DFT results

With HSE06 on r2SCAN geometries, we obtain for Fe on Si's site at the C core of the basal 90° Shockley partial in hexagonal SiC in P6₃mc (4H polytype, Burgers vector 1/3⟨1-100⟩, line along ⟨11-20⟩, glide plane (0001), core structure: glide set, with the double-period reconstruction, one defect per 12.3 Å of line) (remark: the same calculation in r2SCAN missed its lab check in Si) a binding energy to the dislocation (positive if they attract, Fermi level 0.49 eV above the valence band) of 1.39 eV and a binding energy to the dislocation (positive if they attract, Fermi level 2.91 eV above the valence band) of 0.89 eV.

Calculations on Ni on Ga's site at the perfect screw dislocation in cubic GaP in F4̄3m (Burgers vector 1/2⟨110⟩, line along ⟨110⟩, core structure: glide set, reconstructed with a double period, one defect per 15.4 Å of line) with HSE06 on r2SCAN geometries (remark: the same calculation in r2SCAN missed its lab check in Si) yield a binding energy to the dislocation (positive if they attract, charge -1) of 0.46 eV, a binding energy to the dislocation (positive if they attract, charge 0) of 0.66 eV and a binding energy to the dislocation (positive if they attract, charge -2) of 0.76 eV.

Calculations on Mn on Si's site at the perfect 60° dislocation in cubic Si in Fd3̄m (Burgers vector 1/2⟨110⟩, line along ⟨110⟩, glide plane (111), core structure: glide set, with a 5/7 ring and its core atoms paired along the line, one defect per 15.4 Å of line) with DFT (r2SCAN) (remark: this method missed its lab check; the clean dislocation would itself be charged) yield a binding energy to the dislocation (positive if they attract, charge 0) of 1.38 eV.

Calculations on Ge on As's site at the As core of the 90° Shockley partial in GaAs in F-43m (Burgers vector 1/6⟨112⟩, line along ⟨110⟩, glide plane (111), core structure: glide set, with the double-period reconstruction, one defect per 16.0 Å of line) with DFT (r2SCAN) (remark: this method missed its lab check in Si; includes the potential of a charged line, which depends on the cell) yield a binding energy to the dislocation (positive if they attract, Fermi level 0.2 eV above the valence band) of 0.90 eV and a binding energy to the dislocation (positive if they attract, Fermi level 0.82 eV above the valence band) of 0.90 eV.

With HSE06 on r2SCAN geometries, we obtain for As on N's site at the perfect basal screw dislocation in hexagonal GaN in P6₃mc (Burgers vector 1/3⟨11-20⟩, line along ⟨11-20⟩, core structure: shuffle set, in the middle of a six-membered ring, one defect per 12.7 Å of line) (remark: the same calculation in r2SCAN missed its lab check in Si) a binding energy to the dislocation (positive if they attract, Fermi level 0.16 eV above the valence band) of 3.33 eV and a binding energy to the dislocation (positive if they attract, Fermi level 2.98 eV above the valence band) of 1.35 eV.

With HSE06 on r2SCAN geometries, we obtain for Ge on Al's site at the Sb core of the 30° Shockley partial in AlSb in F-43m (Burgers vector 1/6⟨112⟩, line along ⟨110⟩, glide plane (111), core structure: glide set, with its core atoms paired along the line, one defect per 17.5 Å of line) (remark: the same calculation in r2SCAN missed its lab check in Si; the core shifts or is rebuilt, so it depends on the defects' spacing; includes the potential of a charged line, which depends on the cell) a binding energy to the dislocation (positive if they attract, Fermi level 0.14 eV above the valence band) of 0.02 eV and a binding energy to the dislocation (positive if they attract, Fermi level 1.01 eV above the valence band) of 0.47 eV.

With HSE06 on r2SCAN geometries, we obtain for C on Ge's site at the Lomer edge dislocation in cubic Ge in Fd3̄m (Burgers vector 1/2⟨110⟩, line along ⟨110⟩, glide plane (001), core structure: 5/7 ring, one defect per 16.1 Å of line) (remark: the same calculation in r2SCAN missed its lab check in Si; an electronic state is unsure; the crystal between the cell's cores is strongly sheared) a binding energy to the dislocation (positive if they attract, charge 0) of 1.65 eV.

With DFT (r2SCAN), we obtain for C on Sb's site at the Sb core of the 90° Shockley partial in cubic GaSb in F4̄3m (Burgers vector 1/6⟨112⟩, line along ⟨110⟩, glide plane (111), core structure: glide set, with the double-period reconstruction, one defect per 17.3 Å of line) (remark: this method missed its lab check in Si; includes the potential of a charged line, which depends on the cell) a binding energy to the dislocation (positive if they attract, charge -1) of 0.93 eV.

Calculations on Si on C's site at the 90° Shockley partial in cubic C in Fd3̄m (Burgers vector 1/6⟨112⟩, line along ⟨110⟩, glide plane (111), core structure: glide set, with the double-period reconstruction, one defect per 10.1 Å of line) with DFT (r2SCAN) (remark: this method missed its lab check in Si) yield a binding energy to the dislocation (positive if they attract, charge 0) of 2.62 eV.

Calculations on C on N's site at the threading mixed (a+c) dislocation in hexagonal AlN in P6₃mc (slip vector 1/3⟨11-23⟩, slip plane (11̄00), line sense [0001], minimum-energy core found, single defect in a cell 10.0 Å long along the line) with dielectric-dependent r2SCAN hybrid on r2SCAN geometries (remark: the same calculation in r2SCAN missed its lab check in Si; may not be converged with the cell's size) yield a binding energy to the dislocation (positive if they attract, charge -1) of 1.10 eV.

Calculations on Fe on Al's site at the Al core of the 90° Shockley partial in AlAs in F-43m (Burgers vector 1/6⟨112⟩, line along ⟨110⟩, glide plane (111), core structure: glide set, with the double-period reconstruction, one defect per 16.1 Å of line) with DFT (r2SCAN) (remark: this method missed its lab check in Si; includes the potential of a charged line, which depends on the cell) yield a binding energy to the dislocation (positive if they attract, Fermi level 0.78 eV above the valence band) of 0.92 eV and a binding energy to the dislocation (positive if they attract, Fermi level 1.29 eV above the valence band) of 0.26 eV.

Calculations on N on As's site at the As core of the 30° Shockley partial in cubic BAs in F4̄3m (Burgers vector 1/6⟨112⟩, line along ⟨110⟩, glide plane (111), core structure: glide set, with its core atoms paired along the line, one defect per 13.5 Å of line) with HSE06 on r2SCAN geometries (remark: the same calculation in r2SCAN missed its lab check in Si; includes the potential of a charged line, which depends on the cell) yield a binding energy to the dislocation (positive if they attract, Fermi level 0.12 eV above the valence band) of 0.86 eV and a binding energy to the dislocation (positive if they attract, Fermi level 1.16 eV above the valence band) of 2.50 eV.

Calculations on Ru on Nb's site at the 1/2⟨111⟩ screw dislocation in cubic Nb in Im3̄m (b = 1/2⟨111⟩, line direction ⟨111⟩, defect spacing of 8.5 Å along the line) with DFT-PBEsol (remark: the same calculation in r2SCAN missed its lab check in other metals; only the best place tried, as it's hardly bound or is repelled) yield a binding energy to the dislocation (positive if they attract) of -0.06 eV.

With DFT-PBEsol, we obtain for Ti on Pt's site at the 1/2⟨110⟩ edge dislocation in cubic Pt in Fm3̄m (Burgers vector b = 1/2⟨110⟩, ξ = ⟨112⟩, glide on (111), linear defect density of 1 per 9.6 Å) (remark: the same calculation in r2SCAN missed its lab check in other metals; only the best place tried, as it's hardly bound or is repelled) a binding energy to the dislocation (positive if they attract) of -0.05 eV.

With dielectric-dependent r2SCAN hybrid on r2SCAN geometries, we obtain for interstitial F at the P core of the 90° Shockley partial in cubic InP in F4̄3m (Burgers vector 1/6⟨112⟩, line along ⟨110⟩, glide plane (111), core structure: glide set, with the double-period reconstruction, one defect per 16.7 Å of line) (remark: the same calculation in r2SCAN missed its lab check in Si; includes the potential of a charged line, which depends on the cell) a binding energy to the dislocation (positive if they attract, charge -1) of 0.83 eV.

Calculations on Na on Cd's site at the Te core of the 30° Shockley partial in cubic CdTe in F4̄3m (b = (1/6)⟨112⟩, line along ⟨110⟩, gliding on (111), most stable core structure found, 18.5 Å of dislocation line per defect) with DFT (r2SCAN) (remark: this method missed its lab check in Si; the core shifts or is rebuilt, so it depends on the defects' spacing; includes the potential of a charged line, which depends on the cell) yield a binding energy to the dislocation (positive if they attract, Fermi level 0.51 eV above the valence band) of 0.67 eV and a binding energy to the dislocation (positive if they attract, Fermi level 1.12 eV above the valence band) of 0.03 eV.